the gas-phase abstraction Si(CH3)4 + CF3 → Si(CH2)(CH3)3 + CHF3 | transition-state theory with Eckart tunneling on PBE0-D3(BJ)//ωB97X-D3(BJ) | log₁₀[k_∞(100 °C)/(cm³ molec⁻¹ s⁻¹)]: -16.0 | log₁₀[k_∞(200 °C)/(cm³ molec⁻¹ s⁻¹)]: -15.5 | log₁₀[k_∞(300 °C)/(cm³ molec⁻¹ s⁻¹)]: -15.1 | log₁₀[k_∞(400 °C)/(cm³ molec⁻¹ s⁻¹)]: -14.8
In-Zn-O in the amorphous phase (In:Zn at. ratio 1:5), O atom (neighbours Zn at 1.93 Å (which has 4 O), Zn at 1.96 Å (4 O), Zn at 2.00 Å (4 O), In at 2.15 Å (5 O)), non-defective cell, melt-quench realization 3 | LAK ΔSCF on r2SCAN geometries (remark: not checked against measurements; a learned potential made the glass) | ΔE_B(O 1s) with respect to the pristine-film O average: -0.08 eV
the reaction 1/2 [Cu(Me-amd)]2(g) + 7/6 [AlCl3]2(g) + 7/2 H2(g) → CuAl2(s) + 1/3 AlH2(Me-amd)(g) + 2/3 CH3CHNCH3(g) + 2/3 HCN(g) + 7 HCl(g), Me-amd: N,N'-dimethylacetamidinate | rev-vdW-DF2 (remark: this method missed its lab check, putting depositions too far uphill) | reaction energy (electronic): 8.55 eV | ΔG at 200 °C with each gas at 1 bar: 5.67 eV | ΔG at 300 °C with each gas at 1 bar: 5.11 eV | ΔG at 400 °C with each gas at 1 bar: 4.56 eV
low-cristobalite SiO₂(101) (single-silanol coverage: 4.9 nm⁻²), band of the rock of CH3 bonded to Si (the highest in wavenumber of 3 such; 3 modes per cell) at the reacting site before the step O-SiMe3* + SiH2Cl2 → O-SiH2Cl* + SiMe3Cl (earlier: SiMe3(NMe2) binds at O-H and loses NMe2 as HNMe2), cell area 1.6 nm² | DFT (PBEsol) (remark: not checked against measurements) | infrared intensity I_⊥ (per cell, field perpendicular to the surface plane): 50 km/mol
short-circuited Hf(0001)/Hf₀.₅Zr₀.₅O₂(001)/Hf(0001) capacitor with a polar Pca2_1 film, film thickness 8 cation planes, ordered cation arrangement, misfit strain taken up by hcp Hf, sharp interfaces, no domain walls, P measured from cubic fluorite | r2SCAN+rVV10 (remark: not checked against measurements; the electrode is strained by up to 5.1%) | electric field across the film thickness (negative when opposing the polarisation): 3.2 MV/cm
Ge, substitutional manganese dopant, at the measured lattice, charge -2, spin 5/2, about Td symmetry, nucleus: Ge with 4 Ge at 2.44 to 2.45 Å, 6.19 Å from the atom with the most spin, mean of 12 alike | PBEsol on HSE06 geometries (remark: the isotropic part lacks core polarization) | isotropic hyperfine coupling A_iso of the ⁷³Ge nucleus: -2.46 MHz | anisotropic ⁷³Ge hyperfine coupling constant b (A∥ = a + 2b): -0.12 MHz
tetragonal O₃SrTi, molybdenum at the titanium position, charge -1, spin 3/2, about C4h symmetry, nucleus: Mo with 6 O at 2.02 Å, part of the defect and with the most spin | DD-PBE0 on HSE06 geometries (remark: not checked against measurements; some of the distortion may be the host's own) | molybdenum-95 NQCC: -0.07 MHz
reconstructed OH-terminated amorphous InGaZnO₄ surface after OH-to-F exchange at 6.9 nm⁻², recoil ejection of GaF from the surface, kick along the outward normal to the group GaF as a whole with ligands that it shared with its neighbours, which has 3 Ga-O, 1 Ga-F and 1 F-In bonds to the surface and whose Ga lies 1.70 Å below the highest atom, 1.16 nm² cell at 0 K | HSE06 on r2SCAN geometries (remark: not checked against measurements; a learned potential made the glass) | energy required to fully detach neutral GaF without re-optimisation of either fragment: 9.38 eV
YAG (Al₅O₁₂Y₃), palladium at the yttrium position | r2SCAN meta-GGA | Bader charge of the Pd atom in charge state +2: 1.43 e | Bader charge of the Pd atom in charge state 0: 1.24 e | Bader charge of the Pd atom in charge state -2: 0.55 e | Bader charge of the Pd atom in charge state -3: 0.02 e
amorphous hydrogenated silicon with 10 at.% hydrogen content (simulated as H₁₂Si₁₀₈), reaction Si-H + H2S → Si-SH + H2 of one molecule with one Si-H bond, at one typical 1.5 Å bond, attacked Si bonded to 1 H and 3 Si, leaving H bonded to 1 Si | r2SCAN+rVV10 (remark: a learned potential made the glass; other bonds change too; some cells of the glass have a lower form) | ZPE(pre-reaction complex) − ZPE(free molecule) − ZPE(empty glass): 0.07 eV
one N atom on free-standing monolayer h-BN with a four-atom hole (one B and its three neighbours) | rev-vdW-DF2 on r2SCAN+rVV10 geometries (remark: r2SCAN+rVV10 missed the one such barrier measured; bonds of the sheet break open; changing places with one of the sheet's atoms may be far easier; partly strain, at r2SCAN+rVV10's lattice constant) | transition-state energy for permeation relative to the free atom: -6.37 eV | energy at the through-sheet transition state with respect to half a N₂ molecule: -1.26 eV | energy at the transition state for passing through, with respect to adsorption on the pristine sheet: -5.86 eV
RuSi (Pm3̄m, cubic), beryllium diffusion via vacancies, Si-site substitutional–vacancy pair, vacancy also on the Si site | r2SCAN meta-GGA | net Bader charge of the Be atom in the transition state: 1.52 e | magnetic moment of Be at the transition state: 0 μ_B | saddle-point relaxation volume: -2.9 Å3 | d_min(Be-Ru) at the TS: 2.52 Å | d_min(Be-Si) at the TS: 2.80 Å
interstitial O near the GeO₂/Ge(001) interface, 5.2 Å deep in the a-GeO₂ layer measured from interface 1, with bonds to 1 Ge and 1 O when charged 0, and to 2 Ge when charged -2 | r2SCAN meta-GGA (remark: one site in one model; one charge is only metastable; the defect moves or rebonds away from this site; its depth differs with its charge; the same calculation in HSE06 missed its lab check) | E_t − E_v (0/-2), Ge: -0.17 eV
Si-Ge bond oxidation in an aqueous medium with HO₂⁻ as the oxidant (SiGe represented by a Si(GeH₃)(OH)₂-GeH₃ cluster), with 2 extra water molecules treated explicitly, 1 mol L⁻¹ etchant, oxidation via a multistep mechanism | ωB97M-V/SMD//B3LYP-D4 (remark: this method missed its lab check; the change with temperature is unreliable; rough, as its top isn't a saddle; ωB97M-V's barriers for Ge and SiGe are far above those from measured etch rates) | activation free energy at 80 °C (largest rise from the reactants or any earlier minimum): 35.4 kJ/mol | log10 of the per-bond transition state theory rate in s⁻¹ at 80 °C in 1 M etchant: 7.6
(001) CuCl₂ surface, reaction Cu(SCH3)* + Cl* → Cu vacancy + CuCl(SCH3)(g) at a top Cu atom (originally bonded to 4 Cl), 1.67 nm² surface cell | r2SCAN+rVV10 (remark: not checked against measurements; a lower magnetic state may exist) | ΔE_des of the etch product: 3.61 eV
YCl₃ + SiH₂I₂ → YCl₂I + SiH₂ClI (gas-phase ligand exchange) | ωB97X-D3(BJ) | singlet TS entropy relative to isolated reactants (T = 298 K, p = 1 bar): -170.2 J/(mol K) | ΔE_ZPE (singlet TS minus separated reactants): 2.9 kJ/mol
Ni adatom on a freestanding 2H-WTe₂ monolayer | HSE06 hybrid DFT (remark: the same atoms are lower as another defect; such sites, shapes and spins missed their lab check) | net spin magnetic moment (q = 0): 0.0 μ_B | d(Ni–Te) to the nearest neighbour at q = 0: 2.36 Å | z(Ni) − z(outer atomic plane), charge state q = 0: 0.93 Å | net atomic charge of Ni from Bader analysis, charge state 0: -0.11 e
MgO₂Zn (Pmc2₁, orthorhombic), calcium at the zinc position, chemically ordered alloy | r2SCAN meta-GGA (remark: this charge state isn't settled) | Ca–O nearest-neighbour bond length for charge 0: 2.19 Å | distance of the Ca atom from the lattice site, charge 0: 0.09 Å
cluster-model (Si10, H-capped, (100)-like) edge Si(OH)₂-Si bond under oxidation by H₂O₂ with HF in aqueous solution, microsolvated by 3 additional waters, 1 M etchant with its components preassociated, oxidation via a stepwise route | r2SCAN-D4/SMD//B3LYP-D4 (remark: this method missed its lab check) | Gibbs energy change ΔG for forming the prereaction complex from the separated reactants at 25 °C: 3.6 kJ/mol | free energy of the adduct intermediate relative to the isolated reactants at 25 °C: 53.6 kJ/mol | G(TS2) − G(separated reactants) at 25 °C (TS2: Si–O formation, Si–Si and O–O cleavage, 2 H transfers): 43.7 kJ/mol | Gibbs free energy of the product complex relative to the separated reactants at 25 °C: -504.9 kJ/mol
Rh(hfac)(CO)₂(g) + HI(g) → RhI(CO)₂(g) + Hhfac(g), Hhfac: hexafluoroacetylacetone (enol), hfac: hexafluoroacetylacetonate | ωB97M-V//ωB97X-D3(BJ) (remark: this method missed its lab check on activation energies) | activation enthalpy at 298 K relative to the separated reactants on the singlet surface: 60.9 kJ/mol
rutile O₂Ti, gold at the titanium position, spin moment 1 μB at q = 0, 0 μB at q = -1, metastable structure at q = 0 and -1 | r2SCAN + one-dimensional multiphonon theory with HSE06 coupling (remark: one charge is never the lowest (negative U); depends on the cell's size; the host also self-traps holes; a lower state was found; other routes probably dominate; depends on where the coupling is taken; such values missed their lab check badly, and real capture can be far faster) | hole capture cross section by direct multiphonon emission at 300 K for the defect in charge state -1: 1.7e-20 cm²
In-Zn-O in the amorphous phase (In:Zn at. ratio 2:1), In atom (neighbours O at 2.10, 2.19, 2.21 and 2.28 Å; H at 1.81 Å; nearest metal In at 3.02 Å; 1.81 Å from the defect) at an O vacancy holding two H (charge 0; as two H on metals; the missing O was bonded to 4 In; nearest metals In at 2.1 Å, In at 2.3 Å, In at 2.4 Å, In at 2.8 Å and Zn at 3.7 Å) | HSE06 on r2SCAN geometries (remark: such values missed their lab check, which had only other elements; a learned potential made the glass) | QCC C_Q for In-115: -268 MHz | asymmetry parameter η of the electric field gradient tensor: 0.65
Ta substituting for Ir at the Σ5 (310)[001] symmetric tilt grain boundary in CsCl-type IrAl, most stable site, one solute atom per 0.85 nm² | r2SCAN meta-GGA | smallest Ta-Al spacing around the Ta solute: 2.72 Å | smallest Ta-Ir spacing around the Ta solute: 2.77 Å | Bader charge of the tantalum solute: 0.54 e | atomic magnetic moment of the Ta solute, Hirshfeld partitioning: 0.33 μ_B | Voronoi volume V_V of solute Ta: 16.6 Å3
Si(100)-(2×1), with one Cl on each dimer atom, one impact of a neutral 50 eV Ar atom, incident at 30° from the normal, on a line that passes 1.19 Å from Cl 1.9 Å above the top and 1.03 Å from Si 1.2 Å below the top, slab at 0 K, depths below the host's highest atom, negative above it | r2SCAN molecular dynamics (remark: one trajectory, not a mean) | kinetic energy of the projectile at t = 0.8 fs: 50.01 eV | kinetic energy of the projectile at t = 5 fs: 49.96 eV | kinetic energy of the projectile at t = 9.2 fs: 49.24 eV | kinetic energy of the projectile at t = 13.5 fs: 45.38 eV | kinetic energy of the projectile at t = 18 fs: 36.22 eV | kinetic energy of the projectile at t = 19 fs: 34.52 eV